First-principles data

Within LDA on r2SCAN+rVV10 geometries, a shorted capacitor of polar (Pca21) Hf0.5Zr0.5O2 (001) between Si-ended MoSi2(001) electrodes (8 cation planes thick, ordered alloy, tetragonal MoSi2 strained to fit the film, abrupt single-domain model, polarization counted from cubic fluorite, polarized from bottom to top, with one O vacancy in the outermost layer at the top interface, one per 53 Å², neutral cell) (remark: not checked against measurements) is found to have a vacancy formation energy (relative to O2 at 0 K, uncorrected) of 4.71 eV.
HfO2 (polar orthorhombic, Pca2_1) co-doped with La on 12.5% and Ce on 6.25% of cation sites, with charge-compensating vacancies on 3.12% of the O sublattice (stress-free, one quasi-random Hf26La4Ce2O62 cell, lowest unconstrained path found for polarization reversal in 32 formula units) was studied in DFT-r2SCAN (remark: not checked against measurements; the polar phase is strongly distorted), where its switching barrier equals 19.9 meV per formula unit.